Computed values

AlAs(110)/SrZn₂As₂(101̄1) heterojunction / r2SCAN+rVV10 with HSE06 band edges / valence offset (film less substrate): -0.75 eV / conduction offset (film less substrate): 0.14 eV